Calculated properties

The reaction MoF6 → MoF5* + F* (dissociative adsorption) on bare Cu(111) (0.88 nm² cell) was studied in r2SCAN+rVV10 (remark: its electronic state is in doubt), where its Bader charge on the reacting Mo atom in the transition state equals 2.41 e and its Bader charge on the reacting F atom in the transition state equals -0.71 e.